r2SCAN + SOC gives holes in LaBi (lanthanum bismuthide) (space group Fm-3m) (remark: The undoped crystal's own electrons and holes change the coefficient by 10 μV/K or more up to 10²⁰ per cm³ at 300 K, up to 10²⁰ at 600 K and up to 10²¹ at 900 K, and the second set's often at heavier doping and lower temperature too. Those values, of which some even have their sign reversed, hang on the overlap, and on giving electrons and holes the same relaxation time. r2SCAN can close a real gap. HSE06 gives these bands no gap) a (PF/τ)_max (300 K) of 7.5 ×10¹⁰ W/(m K² s), a (PF/τ)_max (600 K) of 18 ×10¹⁰ W/(m K² s) and a (PF/τ)_max (900 K) of 26 ×10¹⁰ W/(m K² s).
HSE06 + SOC gives holes in CdLaCsTe3 (space group Cmcm) a (PF/τ)_max (300 K) of 5.6 ×10¹⁰ W/(m K² s), a (PF/τ)_max (600 K) of 14 ×10¹⁰ W/(m K² s) and a (PF/τ)_max (900 K) of 21 ×10¹⁰ W/(m K² s).
r2SCAN + SOC gives electrons in AlGaSrS4 (space group P4/nbm) a peak thermoelectric power factor per relaxation time at 300 K for a thermopower magnitude of 100 μV/K or more of 2.8 ×10¹⁰ W/(m K² s), a peak thermoelectric power factor per relaxation time at 600 K for a thermopower magnitude of 100 μV/K or more of 8.1 ×10¹⁰ W/(m K² s) and a peak thermoelectric power factor per relaxation time at 900 K for a thermopower magnitude of 100 μV/K or more of 20 ×10¹⁰ W/(m K² s).
HSE06 + SOC predicts that electrons in BiTe2 (space group C2/m) has a (PF/τ)_max (300 K) of 5.7 ×10¹⁰ W/(m K² s), a (PF/τ)_max (600 K) of 17 ×10¹⁰ W/(m K² s) and a (PF/τ)_max (900 K) of 27 ×10¹⁰ W/(m K² s).
HSE06 + SOC gives holes in CaLa2Ta2N6 (space group I4/mmm) a (PF/τ)_max (300 K) of 6.0 ×10¹⁰ W/(m K² s), a (PF/τ)_max (600 K) of 13 ×10¹⁰ W/(m K² s) and a (PF/τ)_max (900 K) of 24 ×10¹⁰ W/(m K² s).
r2SCAN + SOC predicts that electrons in BaAlNbO5 (space group C2/c) has a (PF/τ)_max (300 K) of 25 ×10¹⁰ W/(m K² s), a (PF/τ)_max (600 K) of 48 ×10¹⁰ W/(m K² s) and a (PF/τ)_max (900 K) of 64 ×10¹⁰ W/(m K² s).
HSE06 + SOC gives electrons in Ta3LaO9 (space group Pnma) a (PF/τ)_max (300 K) of 22 ×10¹⁰ W/(m K² s), a (PF/τ)_max (600 K) of 35 ×10¹⁰ W/(m K² s) and a (PF/τ)_max (900 K) of 47 ×10¹⁰ W/(m K² s).
r2SCAN + SOC gives electrons in Ag2MgSnSe4 (space group I-42m) (remark: The undoped crystal's own electrons and holes change the coefficient by 10 μV/K or more up to 10¹⁸ per cm³ at 600 K and up to 10¹⁹ at 900 K, and the second set's often at heavier doping and lower temperature too. Those values hang on the gap, and on giving electrons and holes the same relaxation time. r2SCAN usually makes a gap too narrow. HSE06 gives these bands a gap of 0.97 eV) a peak thermoelectric power factor per relaxation time at 900 K for a thermopower magnitude of 100 μV/K or more of 6.7 ×10¹⁰ W/(m K² s).
HSE06 + SOC gives electrons in Nb2O5 (space group P21/m) a (PF/τ)_max (300 K) of 13 ×10¹⁰ W/(m K² s), a (PF/τ)_max (600 K) of 30 ×10¹⁰ W/(m K² s) and a (PF/τ)_max (900 K) of 44 ×10¹⁰ W/(m K² s).
r2SCAN + SOC gives holes in Ca(AsF6)2 (calcium hexafluoroarsenate) (space group P-4m2) (remark: The holes are so heavy that they may hop rather than move in bands, which the calculation assumes) a (PF/τ)_max (300 K) of 15 ×10¹⁰ W/(m K² s), a (PF/τ)_max (600 K) of 20 ×10¹⁰ W/(m K² s) and a (PF/τ)_max (900 K) of 21 ×10¹⁰ W/(m K² s).
HSE06 + SOC gives holes in In2ZnCu2S5 (space group Cm) a (PF/τ)_max (300 K) of 6.8 ×10¹⁰ W/(m K² s), a (PF/τ)_max (600 K) of 13 ×10¹⁰ W/(m K² s) and a (PF/τ)_max (900 K) of 24 ×10¹⁰ W/(m K² s).
r2SCAN + SOC predicts that electrons in Sr3B2N4 (space group Pm-3m) has a (PF/τ)_max (300 K) of 2.6 ×10¹⁰ W/(m K² s), a (PF/τ)_max (600 K) of 7.1 ×10¹⁰ W/(m K² s) and a (PF/τ)_max (900 K) of 13 ×10¹⁰ W/(m K² s).
r2SCAN + SOC predicts that electrons in LaVO4 (lanthanum vanadate) (space group P4/nbm) has a peak thermoelectric power factor per relaxation time at 300 K for a thermopower magnitude of 100 μV/K or more of 12 ×10¹⁰ W/(m K² s).
HSE06 + SOC gives holes in rock-salt germanium selenide a (PF/τ)_max (300 K) of 9.2 ×10¹⁰ W/(m K² s), a (PF/τ)_max (600 K) of 60 ×10¹⁰ W/(m K² s) and a (PF/τ)_max (900 K) of 130 ×10¹⁰ W/(m K² s).
HSE06 gives electrons in TmNaS2 (space group R-3m) a (PF/τ)_max (300 K) of 13 ×10¹⁰ W/(m K² s), a (PF/τ)_max (600 K) of 34 ×10¹⁰ W/(m K² s) and a (PF/τ)_max (900 K) of 62 ×10¹⁰ W/(m K² s).
r2SCAN + SOC gives holes in BiTeO4 (space group C2) a (PF/τ)_max (300 K) of 14 ×10¹⁰ W/(m K² s), a (PF/τ)_max (600 K) of 18 ×10¹⁰ W/(m K² s) and a (PF/τ)_max (900 K) of 20 ×10¹⁰ W/(m K² s).
HSE06 + SOC gives electrons in La2SnS5 (space group Pbam) a peak thermoelectric power factor per relaxation time at 900 K for a thermopower magnitude of 100 μV/K or more of 11 ×10¹⁰ W/(m K² s).
r2SCAN + SOC predicts that electrons in MgBF5 (space group C2/c) has a (PF/τ)_max (300 K) of 3.3 ×10¹⁰ W/(m K² s), a (PF/τ)_max (600 K) of 9.3 ×10¹⁰ W/(m K² s) and a (PF/τ)_max (900 K) of 17 ×10¹⁰ W/(m K² s).
HSE06 + SOC predicts that holes in VCu3TeS3 (space group R3m) has a (PF/τ)_max (300 K) of 6.0 ×10¹⁰ W/(m K² s), a (PF/τ)_max (600 K) of 20 ×10¹⁰ W/(m K² s) and a (PF/τ)_max (900 K) of 36 ×10¹⁰ W/(m K² s).
HSE06 + SOC gives electrons in Ca3MgO4 (space group Pmmm) a (PF/τ)_max (300 K) of 8.6 ×10¹⁰ W/(m K² s), a (PF/τ)_max (600 K) of 31 ×10¹⁰ W/(m K² s) and a (PF/τ)_max (900 K) of 61 ×10¹⁰ W/(m K² s).
HSE06 + SOC gives electrons in TiLaSbO6 (space group P312) a (PF/τ)_max (300 K) of 4.6 ×10¹⁰ W/(m K² s), a (PF/τ)_max (600 K) of 11 ×10¹⁰ W/(m K² s) and a (PF/τ)_max (900 K) of 16 ×10¹⁰ W/(m K² s).
r2SCAN + SOC predicts that electrons in Bi2DyO4I (space group P4/mmm) has a (PF/τ)_max (300 K) of 2.3 ×10¹⁰ W/(m K² s), a (PF/τ)_max (600 K) of 5.9 ×10¹⁰ W/(m K² s) and a (PF/τ)_max (900 K) of 9.6 ×10¹⁰ W/(m K² s).
HSE06 + SOC gives electrons in Zn4TeSe2S (space group I-42m) a (PF/τ)_max (300 K) of 1.5 ×10¹⁰ W/(m K² s), a (PF/τ)_max (600 K) of 4.2 ×10¹⁰ W/(m K² s) and a (PF/τ)_max (900 K) of 7.5 ×10¹⁰ W/(m K² s).
r2SCAN + SOC gives holes in AlKH4P4O14 (space group P-1) a (PF/τ)_max (300 K) of 15 ×10¹⁰ W/(m K² s), a (PF/τ)_max (600 K) of 14 ×10¹⁰ W/(m K² s) and a (PF/τ)_max (900 K) of 14 ×10¹⁰ W/(m K² s).